Calculated properties

the gas-phase dissociation CrOCl2 → CrOCl + Cl; B2GP-PLYP-D3(BJ)//ωB97X-D3(BJ) (remark: not checked against measurements; spin-contaminated); bond dissociation energy at 0 K: 4.00 eV
the gas-phase dissociation SiH3(StBu) → SiH3 + StBu; ωB97M-V//ωB97X-D3(BJ) (remark: not checked against measurements); bond dissociation energy at 0 K: 3.65 eV
gas-phase dissociation MeNO2 → NO2 + CH3, parent molecule: nitromethane; B2GP-PLYP-D3(BJ)//ωB97X-D3(BJ) (remark: not checked against measurements); bond dissociation energy at 0 K: 2.42 eV
gas-phase dissociation GeEt3Cl → GeEt3 + Cl; B2GP-PLYP-D3(BJ)//ωB97X-D3(BJ) (remark: not checked against measurements); bond dissociation energy at 0 K: 4.51 eV
gas-phase dissociation MeCH=NH → CH3CHN + H, parent molecule: ethanimine; ωB97M-V//ωB97X-D3(BJ) (remark: not checked against measurements); bond dissociation energy at 0 K: 3.79 eV
gas-phase bond fission of CCl3Br yielding CCl2Br + Cl; r²SCAN-D4//ωB97X-D3(BJ) (remark: not checked against measurements); bond dissociation energy at 0 K: 2.71 eV
gas-phase dissociation HfCp2(NH2)2 → HfCp2(NH2) + NH2; r²SCAN-D4//ωB97X-D3(BJ) (remark: not checked against measurements); bond dissociation energy at 0 K: 3.53 eV
WS → W + S (gas phase); r²SCAN-D4//ωB97X-D3(BJ) (remark: not checked against measurements; includes a large, rough spin-orbit shift; a ground state's spin is unsure); bond dissociation energy at 0 K: 4.73 eV
bond scission in a free Ni(PF3) molecule yielding Ni and PF3; ωB97M-V//ωB97X-D3(BJ) (remark: not checked against measurements; unsure, as CCSD(T) disagrees; the double hybrid and the other functionals disagree); bond dissociation energy at 0 K: 1.14 eV
the gas-phase dissociation SiMe(NEt2) → Si(NEt2) + CH3; CCSD(T)//ωB97X-D3(BJ) (remark: not checked against measurements); bond dissociation energy at 0 K: 3.07 eV
gas-phase dissociation Pd(allyl)H → PdH + allyl; ωB97M-V//ωB97X-D3(BJ) (remark: not checked against measurements); bond dissociation energy at 0 K: 1.99 eV
gas-phase bond fission of GaBr3(CO) yielding GaBr2(CO) + Br; B2GP-PLYP-D3(BJ)//ωB97X-D3(BJ) (remark: not checked against measurements); bond dissociation energy at 0 K: 3.62 eV
gas-phase bond fission of IrF4 yielding IrF3 + F; CCSD(T)//ωB97X-D3(BJ) (remark: not checked against measurements); bond dissociation energy at 0 K: 3.80 eV
the gas-phase dissociation RuCpCl(CO)2 → RuCpCl(CO) + CO; r²SCAN-D4//ωB97X-D3(BJ) (remark: not checked against measurements); bond dissociation energy at 0 K: 1.78 eV
gas-phase bond fission of SnO2 yielding SnO + O; r²SCAN-D4//ωB97X-D3(BJ) (remark: not checked against measurements); bond dissociation energy at 0 K: 2.61 eV
gas-phase dissociation HfCl(NMe2) → HfCl + NMe2; r²SCAN-D4//ωB97X-D3(BJ) (remark: not checked against measurements; the spin-orbit correction may lower a closed shell slightly too much); bond dissociation energy at 0 K: 4.07 eV